At the rev-vdW-DF2//r2SCAN+rVV10 level, the reaction GaCl3 → GaCl2* + Cl* at a full inhibitor layer of aniline (bound by aniline + OH* → C6H6N* + H2O; 4.2 per nm²) on a-HfO2 with a surface OH coverage of 6.7 per nm² (surface cell area 1.19 nm²) (remark: not checked against measurements; one patch of a glass that a learned potential made) shows a reaction energy with the products still adsorbed, referenced to the separated reactants of 0.01 eV. At the rev-vdW-DF2//r2SCAN+rVV10 level, the reaction SiH3(NSi2H6) → SiH2(NSi2H6)* + H* at a full inhibitor layer of butanethiol (bound by BuSH → C4H9S* + ½ H2; 5.6 per nm²), less one molecule per cell, on bare (100) face of TiN (surface cell area 1.78 nm²) (remark: not checked against measurements; the reference layer relaxed to a lower form) shows a transition-state energy referenced to the reactants at infinite separation of 1.30 eV, an increase in TS energy caused by the inhibitor, relative to the uninhibited surface, each at its best site of 1.77 eV and a reaction energy with the products still adsorbed, referenced to the separated reactants of 0.28 eV. According to r2SCAN+rVV10, the reaction C4H7O2* + H2 → nPrCOOH + H* at a full inhibitor layer of butanoic acid (bound by nPrCOOH + OH* → C4H7O2* + H2O; 3.4 per nm²) on amorphous SiO2 with 4.1 OH per nm² (1.45 nm² cell) (remark: this method missed its lab check on layers' densities and losses; one patch of a glass that a learned potential made; the slab has a lower form) has a reaction energy with the products still adsorbed, referenced to the separated reactants of 0.59 eV, a reaction energy including product desorption, relative to the separated reactants of 1.46 eV and a product desorption energy of 0.88 eV. According to transition-state theory on optB88-vdW//r2SCAN+rVV10, the reaction Hf(NMe2)4 → Hf(NMe2)3* + NMe2* (Hf(NMe2)4 = tetrakis(dimethylamido)hafnium) at a full inhibitor layer of p-toluidine (bound by toluidine → C7H8N* + ½ H2; 1.9 per nm²) on clean Ru(0001) surface (at a gas pressure of 10 Pa, in a 1.57 nm² simulation cell) (remark: not checked against measurements; from a constrained structure, not a true saddle; the inhibitors move aside, over an unknown barrier; the product can fall back, so it assumes a further step that takes 1 s; with estimated vibrations) has a log10 of the net rate per site in s⁻¹ at 150 °C, for this reaction in the absence of competing ones of -15.0, a log10 of the net rate per site in s⁻¹ at 250 °C, for this reaction in the absence of competing ones of -16.0 and a log10 of the net rate per site in s⁻¹ at 350 °C, for this reaction in the absence of competing ones of -16.6. At the r2SCAN+rVV10 level, the reaction Hf(NMe2)4 → Hf(NMe2)3* + NMe2* (Hf(NMe2)4 = tetrakis(dimethylamido)hafnium) at a full inhibitor layer of pentanenitrile (bound by BuCN → C5H8N* + ½ H2; 2.7 per nm²) on clean W(110) surface (surface cell area 1.48 nm²) shows a r‡(Hf–N) for the reacting atoms of 3.03 Å and a r‡(N–W) for the reacting atoms of 2.11 Å. According to transition-state theory on r2SCAN+rVV10, the reaction Ru(EtCp)2 → C14H17Ru* + H* (by C-H scission; Ru(EtCp)2 = bis(ethylcyclopentadienyl)ruthenium) on clean Cu(100) surface (at a gas pressure of 10 Pa, in a 1.01 nm² simulation cell) (remark: this method missed its lab check on sticking probabilities) has a log10 of the reverse rate constant in s⁻¹ at 250 °C of 2.8 and a log10 of the reaction probability per surface collision at 250 °C of -2.3.